Calculated properties

compound & system & theory & remark & result \\
\hline
non-crystalline In-Zn oxide of metal composition In:Zn = 1:5 & O atom (neighbours Zn at 1.94 Å (which has 4 O), Zn at 2.04 Å (4 O), Zn at 2.05 Å (5 O), In at 2.06 Å (5 O)), defect-free, quenched sample 4, 1 eV broadening, energy scale calibrated to ZnO's measured peak & LAK with a full core hole on r2SCAN geometries & such values missed their lab check; a learned potential made the glass & O K-edge XANES onset energy at σ = 0.25 Mb 531.50 eV; E_centroid (O K-edge XAS, 528–548 eV) 538.57 eV; energy of the 1st of 2 peaks in the oxygen K-edge X-ray absorption spectrum 535.1 eV; O K-edge absorption peak energy (2nd of 2 peaks) 540.8 eV \\
non-crystalline In-Ga oxide of metal composition In:Ga = 3:1 & O atom (of a hydroxyl; neighbours In at 2.25 Å (which has 6 O), In at 2.25 Å (6 O), In at 2.63 Å (6 O); H at 0.972 Å; 0.97 Å from the defect) at interstitial H (charge +1; as a hydroxyl; nearest metals Ga at 2.5 Å, In at 2.5 Å, In at 2.6 Å, In at 2.6 Å and In at 3.1 Å), 1 eV broadening, energy scale calibrated to ZnO's measured peak & LAK with a full core hole on r2SCAN geometries & such values missed their lab check; a learned potential made the glass & O K-edge XANES onset energy at σ = 0.25 Mb 533.61 eV; E_centroid (O K-edge XAS, 528–548 eV) 538.85 eV; energy of the 1st of 2 peaks in the oxygen K-edge X-ray absorption spectrum 535.6 eV; O K-edge absorption peak energy (2nd of 2 peaks) 538.1 eV \\
non-crystalline Ga-Zn oxide of metal composition Ga:Zn = 1:1 & O atom (neighbours Ga at 1.93 Å (which has 4 O), Zn at 1.94 Å (4 O), Ga at 2.00 Å (3 O), Zn at 2.07 Å (4 O); 1.7 Å from the defect) at an O vacancy (charge 0; the missing O was bonded to 2 Ga and 1 Zn; nearest metals Ga at 1.4 Å, Zn at 1.8 Å, Ga at 2.0 Å, Zn at 3.1 Å and Zn at 3.2 Å), 1 eV broadening, energy scale calibrated to ZnO's measured peak & LAK with a full core hole on r2SCAN geometries & such values missed their lab check; a learned potential made the glass & O K-edge XANES onset energy at σ = 0.25 Mb 532.30 eV; E_centroid (O K-edge XAS, 528–548 eV) 538.94 eV; energy of the 1st of 3 peaks in the oxygen K-edge X-ray absorption spectrum 533.5 eV; O K-edge absorption peak energy (2nd of 3 peaks) 536.4 eV; E_peak (O K-edge absorption, peak 3 of 3) 542.0 eV \\
non-crystalline Ga2O3 & O atom (neighbours Ga at 1.83 Å (which has 4 O), Ga at 1.87 Å (4 O), Ga at 1.91 Å (5 O); 3.2 Å from the defect) at an O vacancy (charge +2; the missing O was bonded to 3 Ga; nearest metals Ga at 1.8 Å, Ga at 2.1 Å, Ga at 2.4 Å, Ga at 2.8 Å and Ga at 3.3 Å), 1 eV broadening, energy scale calibrated to ZnO's measured peak & r2SCAN with half a core hole & such values missed their lab check; a learned potential made the glass; the structure isn't a minimum in HSE06; includes a lasting rearrangement of the glass & O K-edge XANES onset energy at σ = 0.25 Mb 533.31 eV; E_centroid (O K-edge XAS, 528–548 eV) 539.48 eV; energy of the 1st of 2 peaks in the oxygen K-edge X-ray absorption spectrum 535.1 eV; O K-edge absorption peak energy (2nd of 2 peaks) 536.9 eV \\
amorphous mixed oxide of indium, gallium and zinc in the atomic proportions 1:2:1 & O atom (neighbours Ga at 1.83 Å (which has 4 O), Zn at 1.89 Å (4 O), In at 2.08 Å (5 O)), defect-free, quenched sample 6, 1 eV broadening, energy scale calibrated to ZnO's measured peak & LAK with a full core hole on r2SCAN geometries & such values missed their lab check; a learned potential made the glass & O K-edge XANES onset energy at σ = 0.25 Mb 531.93 eV; E_centroid (O K-edge XAS, 528–548 eV) 538.42 eV; X-ray energy at which the O K-edge absorption has its only peak 536.4 eV \\
non-crystalline In-Zn oxide of metal composition In:Zn = 1:2 & O atom (neighbours In at 2.12 Å (which has 6 O), In at 2.18 Å (6 O), Zn at 2.20 Å (5 O), In at 2.28 Å (5 O)), defect-free, quenched sample 6, 1 eV broadening, energy scale calibrated to ZnO's measured peak & LAK with a full core hole on r2SCAN geometries & such values missed their lab check; a learned potential made the glass & O K-edge XANES onset energy at σ = 0.25 Mb 531.21 eV; E_centroid (O K-edge XAS, 528–548 eV) 538.39 eV; energy of the 1st of 4 peaks in the oxygen K-edge X-ray absorption spectrum 532.7 eV; O K-edge absorption peak energy (2nd of 4 peaks) 535.9 eV; E_peak (O K-edge absorption, peak 3 of 4) 540.6 eV; O K-edge NEXAFS peak position (4th of 4) 545.9 eV \\
amorphous InGaZnO4 of low density (5.53 g/cm³) & O atom (neighbours Zn at 2.01 Å (which has 4 O), Zn at 2.10 Å (4 O), In at 2.13 Å (4 O), In at 2.28 Å (6 O); 2.85 Å from the defect) at an O vacancy (charge 0; the missing O was bonded to 1 In, 1 Ga and 2 Zn; nearest metals Ga at 1.6 Å, Zn at 1.8 Å, In at 2.2 Å, Zn at 2.6 Å and Ga at 3.5 Å), 1 eV broadening, energy scale calibrated to ZnO's measured peak & LAK with a full core hole on r2SCAN geometries & such values missed their lab check; a learned potential made the glass & O K-edge XANES onset energy at σ = 0.25 Mb 531.44 eV; E_centroid (O K-edge XAS, 528–548 eV) 537.99 eV; energy of the 1st of 4 peaks in the oxygen K-edge X-ray absorption spectrum 532.6 eV; O K-edge absorption peak energy (2nd of 4 peaks) 534.4 eV; E_peak (O K-edge absorption, peak 3 of 4) 538.1 eV; O K-edge NEXAFS peak position (4th of 4) 541.9 eV \\
amorphous In-Ga-Zn oxide (In:Ga:Zn = 1:3:6) & O atom (neighbours Zn at 1.86 Å (which has 4 O), Zn at 1.89 Å (4 O), Zn at 1.89 Å (4 O)), defect-free, quenched sample 7, 1 eV broadening, energy scale calibrated to ZnO's measured peak & LAK with a full core hole on r2SCAN geometries & such values missed their lab check; a learned potential made the glass & O K-edge XANES onset energy at σ = 0.25 Mb 531.57 eV; E_centroid (O K-edge XAS, 528–548 eV) 538.69 eV; energy of the 1st of 4 peaks in the oxygen K-edge X-ray absorption spectrum 533.1 eV; O K-edge absorption peak energy (2nd of 4 peaks) 536.2 eV; E_peak (O K-edge absorption, peak 3 of 4) 542.3 eV; O K-edge NEXAFS peak position (4th of 4) 545.4 eV \\
amorphous mixed oxide of indium, gallium and zinc in the atomic proportions 5:1:6 & O atom (neighbours Zn at 1.88 Å (which has 3 O), Zn at 1.95 Å (5 O), Zn at 2.03 Å (4 O), In at 2.18 Å (5 O)), defect-free, quenched sample 5, 1 eV broadening, energy scale calibrated to ZnO's measured peak & LAK with a full core hole on r2SCAN geometries & such values missed their lab check; a learned potential made the glass & O K-edge XANES onset energy at σ = 0.25 Mb 531.39 eV; E_centroid (O K-edge XAS, 528–548 eV) 538.80 eV; energy of the 1st of 5 peaks in the oxygen K-edge X-ray absorption spectrum 532.4 eV; O K-edge absorption peak energy (2nd of 5 peaks) 536.4 eV; E_peak (O K-edge absorption, peak 3 of 5) 538.7 eV; O K-edge NEXAFS peak position (4th of 5) 542.7 eV \\
non-crystalline Ga-Zn oxide of metal composition Ga:Zn = 2:1 & O atom (neighbours Ga at 1.83 Å (which has 4 O), Ga at 1.84 Å (4 O), Zn at 1.94 Å (4 O); 2.25 Å from the defect) at an O vacancy (charge 0; the missing O was bonded to 2 Ga and 1 Zn; nearest metals Ga at 1.4 Å, Ga at 1.7 Å, Zn at 2.3 Å, Ga at 3.1 Å and Ga at 3.1 Å), 1 eV broadening, energy scale calibrated to ZnO's measured peak & LAK with a full core hole on r2SCAN geometries & such values missed their lab check; a learned potential made the glass & O K-edge XANES onset energy at σ = 0.25 Mb 532.63 eV; E_centroid (O K-edge XAS, 528–548 eV) 538.85 eV; energy of the 1st of 2 peaks in the oxygen K-edge X-ray absorption spectrum 535.3 eV; O K-edge absorption peak energy (2nd of 2 peaks) 545.9 eV \\
non-crystalline In2O3 & O atom (neighbours In at 2.07 Å (which has 5 O), In at 2.12 Å (6 O), In at 2.15 Å (6 O); 2.21 Å from the defect) at an O vacancy (charge +2; the missing O was bonded to 3 In; nearest metals In at 2.0 Å, In at 2.1 Å, In at 2.2 Å, In at 3.4 Å and In at 3.6 Å), 1 eV broadening, energy scale calibrated to ZnO's measured peak & r2SCAN with half a core hole & such values missed their lab check; a learned potential made the glass & O K-edge XANES onset energy at σ = 0.25 Mb 531.30 eV; E_centroid (O K-edge XAS, 528–548 eV) 537.93 eV; energy of the 1st of 2 peaks in the oxygen K-edge X-ray absorption spectrum 533.8 eV; O K-edge absorption peak energy (2nd of 2 peaks) 536.4 eV \\
non-crystalline In-Ga oxide of metal composition In:Ga = 1:2 & O atom (neighbours Ga at 1.80 Å (which has 4 O), Ga at 1.86 Å (5 O), In at 2.33 Å (6 O); 2.6 Å from the defect) at an O vacancy (charge 0; the missing O was bonded to 3 Ga; nearest metals Ga at 1.6 Å, Ga at 2.0 Å, Ga at 2.1 Å, In at 3.3 Å and Ga at 3.4 Å), 1 eV broadening, energy scale calibrated to ZnO's measured peak & LAK with a full core hole on r2SCAN geometries & such values missed their lab check; a learned potential made the glass; includes a lasting rearrangement of the glass & O K-edge XANES onset energy at σ = 0.25 Mb 531.84 eV; E_centroid (O K-edge XAS, 528–548 eV) 538.57 eV; energy of the 1st of 2 peaks in the oxygen K-edge X-ray absorption spectrum 534.3 eV; O K-edge absorption peak energy (2nd of 2 peaks) 538.4 eV \\
amorphous mixed oxide of indium, gallium and zinc in the atomic proportions 2:3:1 & O atom (neighbours Ga at 1.86 Å (which has 4 O), In at 2.04 Å (5 O), In at 2.31 Å (5 O); 1.98 Å from the defect) at an O vacancy (charge +2; the missing O was bonded to 1 In and 2 Ga; nearest metals Ga at 2.2 Å, In at 2.2 Å, Ga at 2.8 Å, Zn at 3.0 Å and In at 3.1 Å), 1 eV broadening, energy scale calibrated to ZnO's measured peak & r2SCAN with half a core hole & such values missed their lab check; a learned potential made the glass & O K-edge XANES onset energy at σ = 0.25 Mb 531.37 eV; E_centroid (O K-edge XAS, 528–548 eV) 538.66 eV; energy of the 1st of 4 peaks in the oxygen K-edge X-ray absorption spectrum 532.9 eV; O K-edge absorption peak energy (2nd of 4 peaks) 539.1 eV; E_peak (O K-edge absorption, peak 3 of 4) 541.4 eV; O K-edge NEXAFS peak position (4th of 4) 544.5 eV \\
amorphous In-Ga-Zn oxide (In:Ga:Zn = 1:1:4) & O atom (of a hydroxyl; neighbours Ga at 1.87 Å (which has 4 O), Ga at 1.94 Å (5 O); H at 0.990 Å; 0.99 Å from the defect) at interstitial H (charge +1; as a hydroxyl; nearest metals Zn at 2.3 Å, Ga at 2.4 Å, Zn at 2.5 Å, Ga at 2.6 Å and Zn at 3.1 Å), 1 eV broadening, energy scale calibrated to ZnO's measured peak & r2SCAN with half a core hole & such values missed their lab check; a learned potential made the glass; includes a lasting rearrangement of the glass & O K-edge XANES onset energy at σ = 0.25 Mb 534.19 eV; E_centroid (O K-edge XAS, 528–548 eV) 540.62 eV; energy of the 1st of 2 peaks in the oxygen K-edge X-ray absorption spectrum 537.0 eV; O K-edge absorption peak energy (2nd of 2 peaks) 540.6 eV \\
amorphous Ga-Zn oxide (Ga:Zn = 5:1) & O atom (neighbours Ga at 1.81 Å (which has 4 O), Ga at 1.91 Å (3 O), Zn at 1.94 Å (4 O); 3.16 Å from the defect) at an O vacancy (charge 0; the missing O was bonded to 3 Ga; nearest metals Ga at 1.6 Å, Ga at 1.6 Å, Ga at 2.9 Å, Zn at 3.7 Å and Ga at 3.7 Å), 1 eV broadening, energy scale calibrated to ZnO's measured peak & LAK with a full core hole on r2SCAN geometries & such values missed their lab check; a learned potential made the glass & O K-edge XANES onset energy at σ = 0.25 Mb 532.23 eV; E_centroid (O K-edge XAS, 528–548 eV) 538.74 eV; energy of the 1st of 3 peaks in the oxygen K-edge X-ray absorption spectrum 534.3 eV; O K-edge absorption peak energy (2nd of 3 peaks) 538.4 eV; E_peak (O K-edge absorption, peak 3 of 3) 544.3 eV \\
non-crystalline In-Zn oxide of metal composition In:Zn = 5:1 & O atom (neighbours In at 2.02 Å (which has 4 O), In at 2.12 Å (6 O), In at 2.18 Å (6 O)), defect-free, quenched sample 1, 1 eV broadening, energy scale calibrated to ZnO's measured peak & r2SCAN with half a core hole & such values missed their lab check; a learned potential made the glass & O K-edge XANES onset energy at σ = 0.25 Mb 531.03 eV; E_centroid (O K-edge XAS, 528–548 eV) 538.33 eV; energy of the 1st of 2 peaks in the oxygen K-edge X-ray absorption spectrum 533.1 eV; O K-edge absorption peak energy (2nd of 2 peaks) 537.9 eV \\
amorphous Ga-Zn oxide (Ga:Zn = 1:2) & O atom (neighbours Ga at 1.86 Å (which has 4 O), Ga at 1.88 Å (4 O), Zn at 2.02 Å (4 O); 3.78 Å from the defect) at an O vacancy (charge 0; the missing O was bonded to 1 Ga and 2 Zn; nearest metals Zn at 1.4 Å, Ga at 1.5 Å, Zn at 2.2 Å, Ga at 3.2 Å and Ga at 3.5 Å), 1 eV broadening, energy scale calibrated to ZnO's measured peak & LAK with a full core hole on r2SCAN geometries & such values missed their lab check; a learned potential made the glass & O K-edge XANES onset energy at σ = 0.25 Mb 532.68 eV; E_centroid (O K-edge XAS, 528–548 eV) 538.65 eV; energy of the 1st of 2 peaks in the oxygen K-edge X-ray absorption spectrum 534.2 eV; O K-edge absorption peak energy (2nd of 2 peaks) 545.8 eV \\
amorphous mixed oxide of indium, gallium and zinc in the atomic proportions 3:1:2 & O atom (neighbours In at 2.13 Å (which has 5 O), In at 2.17 Å (5 O), Zn at 2.20 Å (5 O), In at 2.22 Å (5 O)), defect-free, quenched sample 7, 1 eV broadening, energy scale calibrated to ZnO's measured peak & r2SCAN with half a core hole & such values missed their lab check; a learned potential made the glass & O K-edge XANES onset energy at σ = 0.25 Mb 530.52 eV; E_centroid (O K-edge XAS, 528–548 eV) 538.36 eV; energy of the 1st of 3 peaks in the oxygen K-edge X-ray absorption spectrum 532.3 eV; O K-edge absorption peak energy (2nd of 3 peaks) 537.3 eV; E_peak (O K-edge absorption, peak 3 of 3) 540.3 eV \\
amorphous In-Ga-Zn oxide (In:Ga:Zn = 4:1:1) & O atom (neighbours In at 2.06 Å (which has 5 O), Zn at 2.13 Å (5 O), In at 2.15 Å (6 O), In at 2.29 Å (7 O)), defect-free, quenched sample 7, 1 eV broadening, energy scale calibrated to ZnO's measured peak & r2SCAN with half a core hole & such values missed their lab check; a learned potential made the glass & O K-edge XANES onset energy at σ = 0.25 Mb 531.39 eV; E_centroid (O K-edge XAS, 528–548 eV) 538.66 eV; energy of the 1st of 2 peaks in the oxygen K-edge X-ray absorption spectrum 533.7 eV; O K-edge absorption peak energy (2nd of 2 peaks) 538.7 eV \\